We ran DFT (PBEsol) on the band of the Ge-Si stretch of SiH2 bonded to Cl and Ge (mixed with the motion of the slab's own bonds; one mode per cell) at the reacting site after the step SiH2Cl2(g) → SiH2Cl* + Cl* (at two bonded surface atoms (bare Ge and bare Ge)) on otherwise H-covered Si(110) (1.3 nm² cell) (remark: not checked against measurements; the product may have lower forms; less sure, as it couples to atoms that were held; rough, from few k-points) and found that its integrated IR absorption intensity per cell, summed over both in-plane polarisations is 1.8 km/mol.

We ran DFT (PBEsol) on the band of the rock of NH2 bonded to Si (7 modes per cell) at the reacting site before the step N-H* + MoCl5 → N-MoCl4* + HCl on β-Si3N4(0001) with 6.0 NH2 and 6.0 NH per nm² (1.5 nm² cell) (remark: not checked against measurements) and found that its I$_{IR}$ per cell (E ⊥ surface) is 5.1 km/mol.

When the band of the O-H stretch of OH bonded to two Al (the higher in wavenumber of 2 such; 2 modes per cell) at the reacting site before the step O-H* + MoOCl4 → O-MoOCl3* + HCl on hydroxylated α-Al2O3(0001), with 15.3 bridging OH per nm² (1.4 nm² cell) is calculated with r2SCAN+rVV10 (remark: not checked against measurements), the I$_{IR}$ per cell (E ⊥ surface) is 25 km/mol.

When the band of the skeletal bend at C bonded to Mo and O (mixed with the skeletal bend at Mo bonded to five C and O; the highest in wavenumber of 4 such; 2 modes per cell) at the reacting site after the step Mo(CO)6 → Mo(CO)5* + CO on OH-terminated α-cristobalite SiO$_2$(101) with 4.9 single Si-OH groups per nm² (1.6 nm² cell) is calculated with DFT (PBEsol) (remark: not checked against measurements; the product may have lower forms), the I$_{IR}$ per cell (E ⊥ surface) is 9.9 km/mol.

When the band of the antisymmetric Hf-Cl stretch of Cl bonded to Hf (2 modes per cell) at the reacting site after the step Ge-H* + HfCl4 → Ge-HfCl3* + HCl on Ge(111), with one H on each top Ge atom (1.2 nm² cell) is calculated with r2SCAN+rVV10 (remark: not checked against measurements; this method's intensities are noisy on Si and Ge, and weak ones by twofold or more; the product may have lower forms), the I$_{IR}$ per cell (E ⊥ surface) is 0.0 km/mol.